Computed values

## yttrium fluoroselenide (space group C2/m, no. 12)
r2SCAN+D3(BJ) results
average electron effective mass: 0.70 m0

## GaInNa₂Se₄ (space group I4̄, no. 82)
OFR2 results
average electron effective mass: 0.23 m0

## titanite-type CaSi2O5 (space group C2/c)
PBEsol results
average electron effective mass: 0.44 m0

## C3H9In (space group P42/n), at 1.5 GPa
LDA results
average electron effective mass: 0.84 m0

## Pb₃MgS₄ (space group C2/m, no. 12), ε_biax = -1% in the (001) plane
rSCAN results
average electron effective mass: 0.26 m0

## CCl₃F₃Pb (space group C2/m, no. 12)
LDA results
average electron effective mass: 1.81 m0

## orthorhombic cadmium diphosphide, ε_biax = +2% in the (100) plane
MVS results
average electron effective mass: 0.54 m0

## FeRb₃O₄ (space group I4/mmm, no. 139)
PBEsol results
remark: doubtful
average electron effective mass: 2.41 m0

## C₉H₇N₅ (space group P1̄, no. 2), P = 4.5 GPa
r2SCAN+D3(BJ)-ATM results
average electron effective mass: 2.61 m0

## beta-tungstic oxide (space group Pbcn, no. 60), ε_biax = -2% in the (001) plane
HSE06 results
remark: doubtful: the result may have an error that comes from the set-up or the analysis
average electron effective mass: 0.39 m0
measured: unstrained WO3 (P21/c): electron mass = 0.9 m_e (298 K, approximate value)

## ScGe₂SbTe₅ (space group P3m1, no. 156)
r2SCAN+rVV10 results
remark: doubtful: two programs disagree under rev-vdW-DF2
average electron effective mass: 0.38 m0

## C₂Cl₆Zn (space group P2₁/c, no. 14), P = 2 GPa
HSE06+D3 results
average electron effective mass: 1.23 m0

## Sr2CaB6O12 (space group R-3)
WC results
average electron effective mass: 0.55 m0

## Cd₄Pb₂Se₃Te₃ (space group Cm, no. 8)
PBEsol results
average electron effective mass: 0.30 m0

## wurtzite zinc(II) selenide (space group P6₃mc, no. 186), uniaxial strain ε = -2.25% along [11̄00]
GLLB-SC results
average electron effective mass: 0.12 m0
measured: unstrained ZnSe (F-43m): electron mass = 0.134 m_e

## potassium monoxide (space group Pnma, no. 62)
PBEsol results
average electron effective mass: 0.37 m0

## C10H8I2N2Pt (space group C2/c), at 1 GPa
rVV10 results
remark: doubtful
average electron effective mass: 2.56 m0

## SnMgLi₂Se₄ (space group I4̄, no. 82)
r2SCAN results
average electron effective mass: 0.35 m0

## Sr₂OTe (space group P4/nmm, no. 129)
HSE06 results
average electron effective mass: 0.35 m0

## rock-salt strontium sulphide (space group Fm3̄m, no. 225)
LDA results
average electron effective mass: 0.41 m0

## C₂H₈IN (space group C2/m, no. 12)
LDA results
average electron effective mass: 0.78 m0

## TiHf₂S₄Se₂ (space group Cm, no. 8)
r2SCAN+D3(BJ) results
remark: doubtful
average electron effective mass: 0.73 m0

## Nb2O5 (space group P-1)
r2SCAN+rVV10 results
average electron effective mass: 1.07 m0
measured: Nb2O5 (phase not stated): electron mass = 3 m_e (density-of-states)

## monosilane (space group I4̄3m, no. 217), ε_biax = -1.6% in the (111) plane
HSE06+D3 results
remark: doubtful
average electron effective mass: 0.89 m0

## Pb₅S₂SeTe₂ (space group R3̄m, no. 166)
r2SCAN results
remark: doubtful
average electron effective mass: 0.16 m0

## GaNaCl₃Br (space group Cm, no. 8), Cm site ordering, fraction of unlike pairs = 44%
PBEsol results
average electron effective mass: 0.63 m0

## C₆H₆N₂O₄S (space group Cc, no. 9), +1.5% shear, axes [001] and [010]
GLLB-SC results
remark: doubtful
average electron effective mass: 8.25 m0

## Zn₅CdSe₂Te₄ (space group P3m1, no. 156), with the lattice vectors of MgZn₅Se₂Te₄
HSE06 results
average electron effective mass: 0.13 m0

## palmierite-type strontium orthovanadate, ε_biax = +2% in the (101̄0) plane
LDA results
remark: doubtful
average electron effective mass: 1.79 m0

## Sn₄Ca₂Se₃S₃ (space group P2/m, no. 10)
HLE17 results
average electron effective mass: 0.28 m0

## Ca2Ga2O5 (space group Ima2)
PBEsol results
average electron effective mass: 0.31 m0

## Cu₂C₂N₂TeSe (space group P3m1, no. 156)
vdW-DF3-opt1 results
average electron effective mass: 0.43 m0